Simulation summary

gas-phase reaction Ge(CF3)4 → Ge(CF3)3 + CF3
functional: PBE0-D3(BJ)
BDE_298: 286.4 kJ mol⁻¹
ΔrS(298 K, 1 bar): 202 J/(mol K)

elemental rhodium (Fm3̄m), Ta_Rh at the (111) CTB
functional: RPBE on r2SCAN geometries
remark: not checked against measurements
E_seg at the site nearest the fault plane, negative for binding: -0.041 eV
segregation energy at the lowest-energy site near the fault (negative = bound): -0.105 eV

breakdown of H₂ already adsorbed on mixed nitrogen/titanium-terminated TiN(100) into 2 adsorbed hydrogen atoms
functional: harmonic transition-state theory on rev-vdW-DF2
remark: this method missed its lab check on barriers
log10(k1/s⁻¹), forward step, T = 200 °C: 2.6
log10(k1/s⁻¹), forward step, T = 300 °C: 4.2
log10(k1/s⁻¹), forward step, T = 400 °C: 5.2
log10 of the reverse rate constant in s⁻¹ at 300 °C, per site at unit coverages: 9.9
log₁₀ of the surface reaction probability per collision from the gas phase at 300 °C: -9.1

pristine Mo(110), C atom (bonded to H and 2 C, and to Mo of the surface; C-C 1.44 to 1.47 Å, C-surface Mo 2.46 Å) of intact adsorbed thiophene, at a coverage of 0.89/nm²
functional: RPBE ΔSCF on r2SCAN+rVV10 geometries
remark: not checked against measurements; at best metastable, as a reacted form is lower
core-level C 1s binding-energy shift (relative to C bonded to H and 2 C in gaseous thiophene, after adding the adsorbate-free surface's work function): -1.30 eV

gas-phase reaction ZrH4 + NH3 → ZrH3(NH2) + H2
functional: CCSD(T)//PBE0-D3(BJ)
remark: not checked against measurements; the reactants first form a complex; the barrier from the reactants' complex may be much higher
Δ‡H (one step, 298 K, from separated reactants): -23.3 kJ mol⁻¹

S substituting for Co at the Σ9 (221)[1-10] symmetric tilt grain boundary in fluorite CoSi2, solute coverage of one atom per 1.27 nm²
functional: RPBE
remark: not checked against measurements
solute-induced change in the work of separation per solute atom in the Rice-Wang model, lowest-energy site on either fracture surface (negative = embrittling): -2.38 eV

elemental silicon, Oᵢ-In_Si, charge 0, Cs symmetry, local vibrational mode: the highest of 2, an asymmetric Si-O-Si stretch
functional: RPBE at r2SCAN's lattice
ω_harm (64-site cell, 1 k-point): 993 cm⁻¹

bare β-Si3N4(10-10), recoil ejection of N from the surface, PKA: outermost N with 2 N–Si bonds to the surface, E_PKA = 10.2 eV, direction: outward normal, cell: 1.32 nm², temperature: 0 K, one trajectory
functional: r2SCAN molecular dynamics
rise in potential energy 4.73 fs into the simulation: 2.36 eV
rise in potential energy 10.7 fs into the simulation: 5.54 eV
rise in potential energy 17.01 fs into the simulation: 6.36 eV
rise in potential energy 25.98 fs into the simulation: 7.26 eV
rise in potential energy 36.37 fs into the simulation: 7.81 eV
rise in potential energy 48.01 fs into the simulation: 7.80 eV